cubic SrTiO3 by DFT-HSE06 => computed energy gap 3.37 eV; vs measured: band gap 3.2 eV (cubic perovskite)